Simulation summary

WC run on monoclinic LuSc5Ta2O14 (C2) finished: hole conductivity effective mass (directional harmonic mean) = 1.764 m₀
r2SCAN meta-GGA run on triclinic Y2InGaAl2N6 (P1) finished: hole conductivity effective mass (directional harmonic mean) = 1.472 m₀, excess enthalpy over a mechanical mixture of Cm YGaAlN3 and Cm YInAlN3 = -2.024 meV/atom
DFT-LDA run on Y2Sc2InN5 (I4/mmm) (remark: doubtful: the gap is so narrow that the bands may be inverted) finished: hole conductivity effective mass (directional harmonic mean) = 0.363 m₀
r2SCAN meta-GGA run on monoclinic NaAgGeS3 (P21) finished: hole conductivity effective mass (directional harmonic mean) = 1.265 m₀